Task: estimate the rev-vdW-DF2 result for AlBN2 [P-3m1].
Answer: ΔEf -0.53 eV atom⁻¹

Q: What does DFT (PBE) give for BaCaMn2O6 [P4/mmm] (remark: not the ground state)?
A: The mean atomic volume is 11.4 Å³ per atom.

Task: estimate the GW (G0W0 from PBE) result for trigonal HfTiSi₂C₄ [P3m1].
Answer: calculated Eg^dir 1.548 eV

Task: estimate the DFT (PBE) result for cubic LiPtIn₂ [Fm3̄m].
Answer: mean atomic volume 18.3 Å³ per atom